Simulation summary

Calculations on V_O+2H near the interface of a-SiO$_2$ on a-InGaZnO$_4$ (model 2) (0.4 Å into the amorphous SiO2 from interface 1) with r²SCAN (remark: one site in one model; includes a wider rearrangement of the stack; the passivant doesn't stay bonded at the defect; an unsure charge correction; its depth differs with its charge; not checked against measurements) yield a binding energy (positive if bound) relative to 2 separate atoms of interstitial H 5.0 Å into the amorphous SiO2 (Fermi level at the VBM of amorphous InGaZnO4) of 1.39 eV.